First-principles data

[DFT (r2SCAN)] amorphous InGaZnO4, O atom (bonded to 4 In; 2.46 Å from the defect) at an O vacancy (charge 0; the missing O was bonded to 3 In and 1 Zn; nearest metals In at 1.3 Å, In at 2.1 Å, Zn at 2.2 Å, In at 2.9 Å and Ga at 3.0 Å) (remark: not checked against measurements; a learned potential made the glass; with the core hole its sign may differ): O 1s XPS binding energy shift (initial-state approximation) referenced to the mean of all O sites in the defect-free film = 0.69 eV, O 1s BE shift (initial state only, same atom, defective minus pristine) = 0.41 eV